reaction Rh(MeCp)(chd)* + O* → Rh(chd)* + cyclo[C(CH3)(O)CHCHCHCH]* on Rh(211), chd: 1,3-cyclohexadiene by optB88-vdW//rev-vdW-DF2 (remark: the same calculation in rev-vdW-DF2 missed its lab check; the barrier may be too low, as DFT didn't follow the whole path; only an estimate, as no saddle converged) -> transition-state energy relative to the separately adsorbed reactants 1.17 eV
gas-phase reaction InH2(vinyl) → InH3 + C2H2 by transition-state theory on ωB97M-V//PBE0-D3(BJ) (remark: not checked against measurements) -> log10[k∞(200 °C)/s⁻¹] -10.5, log10[k∞(300 °C)/s⁻¹] -6.3, log10[k∞(400 °C)/s⁻¹] -3.4
HF adsorbed on the clean α-Al2O3(0001) surface, coverage 0.73 per nm², reacted: split into F (on Al) and H (on O), 1 F-H bond opened by rev-vdW-DF2//r²SCAN+rVV10 (remark: not checked against measurements) -> adsorption energy of the reacted state relative to the gas-phase molecule (negative if exothermic) -2.28 eV
HfZrO4 in Pc, F on O's site next to interstitial H, polar orthorhombic phase, Hf and Zr in alternate (001) planes, charge -1, spin 1/2, on the O site with 1 Hf and 2 Zr at a mean 2.11 Å, about C1 symmetry by r²SCAN on HSE06 geometries (remark: this charge is never the stable one) -> total spin population on the F atoms 0.04 electrons, total spin population on the H atoms 0.07 electrons, total spin population on the Hf atoms 0.04 electrons, total spin population on the O atoms 0.22 electrons, total spin population on the Zr atoms 0.63 electrons
free-standing wurtzite (P6_3mc) AlN(11-20) slab with 10 cation layers, each surface carrying 1 added HCl per 27 Å² by one-shot HSE06 on r²SCAN+rVV10 orbitals and geometries (remark: not checked against measurements) -> γ_surf (mean of both faces, relative to the crystal and free HCl at 0 K) 0.83 J m⁻², energy relative to bulk wurtzite (P63mc) and isolated HCl at 0 K 137.9 meV per cation, adsorption energy per HCl relative to the bare film (negative if favorable) -2.708 eV
the gas-phase dissociative electron attachment e⁻ + CF2Br2 → CFBr2 + F⁻ by ωB97M-V//ωB97X-D3(BJ) (remark: not checked against measurements) -> minimum energy thermochemically required for the reaction at 0 K 1.56 eV
c-silicon, Au–N complex (Au(Si)–N(Si)), charge -1, spin 1/2, about Cs symmetry, nucleus: Si with 3 Si at 2.31 to 2.34 Å and 1 Au at 2.36 Å, 2.36 Å from the atom with the most spin by HSE06 (remark: rough, as it's sensitive to the k-mesh; the isotropic part lacks core polarization) -> A_iso(²⁹Si) 24.4 MHz, ²⁹Si dipolar hyperfine coupling T (A∥ = a_iso + 2T) 0.78 MHz
the reaction SiHCH2CHCH2* → SiCH2CHCH2* + H* on Si-terminated IrSi(011) (axes b < a < c) by harmonic transition-state theory on optB88-vdW//rev-vdW-DF2 (remark: the same calculation in rev-vdW-DF2 missed its lab check on barriers) -> log10(k_1/s⁻¹), forward step, T = 200 °C 9.2, log10(k_1/s⁻¹), forward step, T = 300 °C 9.9, log10(k_1/s⁻¹), forward step, T = 400 °C 10.4, lg(k_rev/s⁻¹) at 300 °C, site-normalised, unit coverages 8.8
amorphous In-Ga-Zn oxide (In:Ga:Zn = 4:1:1), metal atom (of those within 4 Å) whose 1s level changes most at interstitial H (charge +1) by LAK ΔSCF on r²SCAN geometries (remark: not checked against measurements; a learned potential made the glass; some sites aren't minima in HSE06; some sites include a lasting rearrangement of the glass) -> In 3d binding energy shift scatter (1σ, 13 sites where the selected atom is In) 0.28 eV
HfO2 + 6.25 at.% Al (cation basis), orthorhombic Pbca, antipolar, with 1.56% of O sites empty to balance the dopant charge, +1% biaxial strain relative to the polar phase's (111) plane, lowest-energy orientation for this phase, one Hf30Al2O63 SQS cell by r²SCAN+rVV10 -> effective coordination number of Al 5.3, average bond length of Al 1.942 Å, effective coordination number of Hf 6.7, average bond length of Hf 2.132 Å, effective coordination number of O 3.4, average bond length of O 2.118 Å
Ta(CH3C(CH2)(CH3)N) adspecies on the Si-terminated (10-12) surface of TaSi2 by optB88-vdW//rev-vdW-DF2 (remark: the same calculation in rev-vdW-DF2 missed its lab check) -> formation energy referenced to solid Ta and gas-phase CH4, NH3 and H2 2.04 eV
the reaction Ti(N(CH3)2)2* + H* → Ti(N(CH3)2)* + HN(CH3)2* on Si-terminated C49-TiSi2(021) (axes a < c < b) by rev-vdW-DF2 (remark: the saddle is only one stage's, and another may be higher; DFT didn't follow the whole path) -> transition-state Ti–N bond length for the bond being broken 2.04 Å, N-H bond length in the transition state (forming bond) 1.69 Å, transition-state imaginary-mode wavenumber with immobile slab atoms, sign dropped 670 cm^-1, net adsorbate charge at the transition state from Bader analysis 0.43 e, ΔE_ZPE‡ for the forward reaction -0.12 eV